First-principles data

Within PBE+D3(BJ), Sn2Pt2SbS7 (Pm) (middle dopant pair) (remark: doubtful) is found to have a binding energy Eb of the defect pair (negative for attraction) of -0.167 eV.

Within r2SCAN+D3(BJ), a sheet of Sb4Se3Te3 (Cm) (1 layer) is found to have an energy of cleavage of 0.32 J/m².

ordered In0.4Ga0.6As (100) (C2) (18.5 Å slab) was studied in PBE+D3, where its CBM depth below vacuum equals 3.72 eV.

The (11-20) surface plane of barium disilicide (BaSi2) (P6/mmm) (4.1 Å slab) was studied in GGA-PBE, where its electronic density of states near the Fermi level (within about 0.2 eV) equals 0.384 states/eV per atom.

Within HSEsol, a neutral vacant O site (Va_{O}) (next to 2 Zr) in PZT 50/50 (Pb2ZrTiO6) (Pmm2) (calculated in a cell of 30 atoms) is found to have a calculated width of the largest electronic gap close to EF of 1.695 eV and a calculated E_LUMO − E_HOMO of 1.393 eV.

Within GGA-PBE, ordered ZnTe0.25S0.75 (P-43m) is found to have a Γ-point frequency of the computational cell's topmost phonon branch of 275.4 cm⁻¹ and a mixing enthalpy with respect to F-43m ZnTe and F-43m ZnS of 51.22 meV atom⁻¹.

Within revPBE, ScAlN2 (P3m1) is found to have a calculated energy gap of 3.34 eV.

Within MACE-MPA-0 (machine-learned potential), ordered Pt3Si0.5Ge1.5 (C2/m) is found to have an aggregate shear-wave velocity VS of 1.919 km s⁻¹ and a θD^el of 255.1 K.

FeTi2S2Se2 (C2/m) was studied in MACE-MPA-0 (machine-learned potential), where its formation enthalpy equals -1.02 eV per atom.

The (100) surface plane of V-Cr-Pt compound VCrPt4 (C2/m) (8.4 Å slab) was studied in GGA-PBE (remark: not the ground state), where its magnetic moment per atom equals 0.57 Bohr magnetons per atom.

The (010) surface plane of gallium aluminum arsenide Ga2AlAs3 (Imm2) (18.1 Å slab) was studied in HSE06@PBE, where its calculated smallest valence-to-conduction band gap at the same k-point equals 1.907 eV.

ordered NiGe0.5Si0.5 (110) (Pmm2) (6.9 Å slab) was studied in GGA-PBE, where its surface energy equals 0.78 J/m².

Within revPBE+D3(BJ), InSbTe3 (R3m) (remark: doubtful: it includes the strain energy of another functional's geometry) is found to have a formation enthalpy of -0.18 eV per atom.

A (110) film of Mg2Si (about 11 Å thick, with Be for the outermost Mg) was studied in GGA-PBE, where its mean nearest-neighbour distance equals 2.522 angstrom, its thickness between the outermost atoms equals 8.638 angstrom and its nearest-neighbour separation between a substitutional atom and the host film equals 2.400 angstrom.

the Mg-Ag compound Mg3Ag5 (C222) was studied in EAM (force field) (remark: doubtful: it relaxed to a cell whose proportions differ from the given one's by over 8%), where its volume per atom equals 18.8 Å^3/atom.

The (10-10) surface plane of Fe-Ni compound Fe2Ni (P-3m1) (3.5 Å slab) was studied in GGA-PBEsol, where its E_vac − EF equals 4.21 eV.

In5AlGa2P3Sb5 (Pm) was studied in r²SCAN, where its mixing enthalpy with respect to Pm In5Ga3P3Sb5 and Pm In5Al3P3Sb5 equals -2.019 meV atom⁻¹.

Ca2Y2CAs2 (P-6m2) was studied in GGA-PBEsol, where its bulk modulus B0 equals 62 GPa.

A slab cut parallel to the (111) plane of rhodium metal (Rh) (roughly 11 Å in thickness, outermost Rh sites occupied by Pt) was studied in GGA-PBEsol, where its E_vac − EF equals 5.66 eV.

Neutral N on the Cl site (N_{Cl}) in Ti2N2ClBr (R3m) (calculated in a cell of 24 atoms) was studied in HSE, where its calculated width of the largest electronic gap close to EF equals 1.416 eV and its calculated E_LUMO − E_HOMO equals 0.652 eV.

The (010) surface plane of Pt-Ni-Cu compound PtNiCu2 (C2/m) (6.6 Å slab) was studied in EAM (force field), where its surface energy equals 2.37 J/m².

Fe4Co6MnPdNi4 (Fmmm) was studied in AM05, where its magnetic moment per atom equals 1.62 Bohr magnetons per atom.

The (010) surface plane of magnesium mercury zinc telluride Mg2Hg2ZnTe5 (Cm) (4.5 Å slab) was studied in r²SCAN, where its valence band maximum below the vacuum level equals 5.63 eV.

Within SevenNet-0 (machine-learned potential), a neutral vacant Hf site (Va_{Hf}) (site 2 of 2) in magnesium zinc hafnium oxide MgZnHf2O6 (R3) (40-atom supercell, referenced to the pure elements) is found to have a defect formation energy of 15.12 eV.

Within PET-MAD-S 1.6+D3(BJ) (machine-learned potential), neutral Bi on the Sb site (Bi_{Sb}) (site 2 of 3) in BiSb3Se2Te4 (Cm) (30-atom supercell, referenced to the pure elements) is found to have a defect formation energy of -0.38 eV.

A substitutional N impurity at the C site (N_{C}) (site 4 of 4) in Si8C5Ge3 (P-4) (1 out of 10) was studied in GGA-PBEsol (remark: doubtful), where its substitutional energy equals -0.49 eV.

Ti2CTe2 (I4/mmm) was studied in DFT-LDA, where its electronic density of states near the Fermi level (within about 0.2 eV) equals 0.794 states/eV per atom.

The (010) surface plane of platinum nickel germanide PtNiGe (Pmmn) (11.0 Å slab) was studied in GGA-PBE, where its calculated energy gap equals 0.00 eV.

the gallium aluminum antimonide Ga2AlSb3 (Cm) was studied in GGA-PBEsol, where its formation enthalpy equals -0.11 eV per atom.

Within rev-vdW-DF2, W2Ti2C3Si (P-3m1) (remark: doubtful: it includes the strain energy of another functional's geometry) is found to have a formation enthalpy of -0.52 eV per atom.

Within GGA-PBEsol, a substitutional S impurity at the Te site (S_{Te}) in NiAs-type scandium monotelluride (biaxial ε∥ = +1% on (0001), 25% S) is found to have a unit cell dimension a of 4.083 angstrom, a c of 6.589 angstrom, an average of the 6 shortest interatomic distances from the doping site of 2.764 angstrom and a ΔV_atom/V_atom of -3.959 %.

A substitutional Se impurity at the S site (Se_{S}) (site 4 of 6) in palladium titanium molybdenum sulfide PdTiMoS6 (Cm) (1 out of 18) was studied in r2SCAN+D3(BJ)+SOC, where its electronic density of states near the Fermi level (within about 0.4 eV) equals 0.209 states/eV per atom.